- amorphous InGaZnO4 quenched at 270 K/ps, In atom (bonded to 6 O; to 5 O without the defect; 3.85 Å from the defect) at an O vacancy holding one H (charge -1; as H on metal; the missing O was bonded to 1 In and 2 Ga; nearest metals Ga at 1.7 Å, Ga at 1.8 Å, In at 2.5 Å, Ga at 3.4 Å and Zn at 3.4 Å): r2SCAN meta-GGA (remark: such values missed their lab check, which had only other elements; a learned potential made the glass; metals trap two of the electrons, and in HSE06 such forms are almost never as stable as charge +1; includes a lasting rearrangement of the glass) ¹¹⁵In quadrupolar coupling constant C_Q -44 MHz, electric field gradient asymmetry parameter 0.53